Computed values

When SnAgZr [#107] (constrained to the ZrAgAl lattice) is calculated with OFR2, the D(E) averaged from about 0.2 eV below to about 0.2 eV above EF is 0.512 states/eV per atom and the average Fermi velocity is 4.914 10⁵ m/s.

We ran B3LYP on AlRhZrCa [#216] and found that its calculated E_gap is 1.88 eV.

We ran SevenNet-0 (machine-learned potential) on PtAu2In [I-4m2] (remark: without LO-TO splitting) and found that its highest-frequency Γ mode without LO–TO splitting is 120 cm^-1.

When NbV3C4 [Pmm2] is calculated with HSE06 hybrid DFT, the formation energy is 0.00 eV/atom.

We ran DFT-LDA on ScGaN2 [Cmmm] and found that its mean atomic volume is 10.2 Å3/atom.

We ran HSE06 hybrid DFT on HfTiSb [#107] and found that its calculated E_gap is 0.00 eV.

We ran r2SCAN-L on MgAgSe2O6 [C2/m] (+2.4% uniaxial strain along [100], other dimensions held) and found that its D(E) averaged from about 0.2 eV below to about 0.2 eV above EF is 0.259 states/eV per atom, its ΔE vs. the undeformed cell is 0.455 meV atom⁻¹ and its applied uniaxial stress (σ > 0 for tension) is 0.900 GPa.

We ran DFT (PBEsol) on MoCa₃O₆ [#148] and found that its mean atomic volume is 13.6 Å3/atom.